Simulation summary

1. TaCr5 (space group Cmmm): PBEsol unit-cell parameter a 4.136 Å, unit cell dimension b 12.23 Å, unit-cell parameter c 2.911 Å, crystal density 9.941 g/cc, average distance from each atom to its closest neighbor 2.436 Å, mean nearest-neighbour (NN) distance of chromium for a coordination number of 8 2.509 Å
2. CaRuO4 (space group I4_1/amd): PBEsol+DMFT highest long-lived on-site d-electron moment in the paramagnetic (PM) phase 1.232 μ_B, largest unscreened (instantaneous) d-shell local moment 1.926 μ_B
3. MgV3O4F4 (space group Pm), neutral vanadium-site vacancy (v_V) (next to 6 O), 24-atom simulation cell, with respect to the elemental phases: r2SCAN ΔEf 4.58 eV
4. NiMn2O4 (space group Imma): BLYP largest on-site spin moment 4.116 μ_B
5. PbSiGe16C2 (space group Pm): PBEsol mean density of states in a window of roughly ±0.4 eV centred on EF 0.159 states/eV per atom, mixing enthalpy with respect to R3m SiGe8C and R3m PbGe8C 0.032 meV per atom
6. IrCo2Al (space group P4/mmm): r2SCAN volume per atom 11.9 Å³ per atom
7. Na3Ba3PBi2 (space group P-62m): GW (G₀W₀@r2SCAN) calculated Eg^dir 1.151 eV
8. ScZrGa4(010) (space group Imm2), thickness t = 13.1 Å: HSE12 calculated energy band gap 0.00 eV
9. FeAl6Si2 (space group P-62m), gallium replacing silicon (Ga_Si), 1 in every 6 substituted: vdW-DF-cx (remark: doubtful: it includes the strain energy of another functional's geometry) energy of substitution 0.09 eV
10. Si3C2Ge (space group Pmn2_1): r2SCAN unit-cell parameter a 3.121 Å, unit cell dimension b 10.79 Å, unit-cell parameter c 4.567 Å, crystal density 3.904 g/cc, average distance from each atom to its closest neighbor 1.977 Å, minimum nearest-neighbour distance 1.890 Å
11. HfZr5TiN7 (space group Cm), carbon replacing nitrogen (C_N) (site 6 of 7), 1 in every 21 substituted: HSE06 energy of substitution 1.26 eV
12. La4Ir3RhAu2 (space group Cm): BLYP (remark: doubtful: it includes the strain energy of another functional's geometry) formation energy -0.81 eV/atom
13. Ga2Al6As5Sb3 (space group Cm), neutral antimony-site vacancy (V_Sb) (site 1 of 3), supercell of 48 atoms: r2SCAN (remark: doubtful) net spin magnetisation per cell 1 μ_B
14. BaZn2Ge2O7 (space group Cmcm): LDA (remark: doubtful: it includes the strain energy of another functional's geometry) formation energy -2.12 eV/atom
15. LaVO4(001) (space group I4_1/a), thickness t = 5.9 Å: HSE06 average distance from each atom to its closest neighbor 1.813 Å, z_max − z_min of the slab's atomic positions 4.700 Å, minimum nearest-neighbour distance 1.664 Å
16. Hf2TiMo9 (space group Immm): PBEsol volume per atom 16.0 Å³ per atom
17. Ta3Nb3Pt2 (space group R32), (10-10) surface, 10.5 Å film: PBEsol mean density of states in a window of roughly ±0.2 eV centred on EF 1.024 states/eV per atom
18. In4Ga3Sb7 (space group Imm2), titanium replacing indium (Ti_In) (site 1 of 4), 1 in every 8 substituted: HSE06 calculated width of the largest electronic gap close to EF 0.465 eV, calculated HOMO-LUMO energy gap ΔEHL 0.465 eV, net spin magnetisation per cell 1 μ_B, largest on-site spin moment 1.003 μ_B
19. CuIrS2(100) (space group C2/m), thickness t = 11.7 Å: optB86b-vdW (remark: doubtful: it includes the strain energy of another functional's geometry) surface energy σ 1.05 J/m^2
20. RbLiTe (space group P4/nmm), neutral interstitial hydrogen (H_i), supercell of 48 atoms: HISS calculated width of the largest electronic gap close to EF 2.042 eV, calculated HOMO-LUMO energy gap ΔEHL 1.367 eV, net spin magnetisation per cell 1 μ_B, largest on-site spin moment 0.721 μ_B
21. CaMg2Al2N4 (space group Cm): mBEEF calculated width of the largest electronic gap close to EF 2.937 eV, calculated HOMO-LUMO energy gap ΔEHL 2.937 eV
22. Ag3Sn4 (space group C2/m), (001) surface, 16.6 Å film: HLE17 (remark: doubtful) mean density of states in a window of roughly ±0.2 eV centred on EF 0.397 states/eV per atom
23. Ti5Rh4Pd (space group P4/mmm): optPBE-vdW mean density of states in a window of roughly ±0.4 eV centred on EF 1.189 states/eV per atom
24. MgBeCdSe3 (space group Cc): mTASK electron band mass 0.27 m_e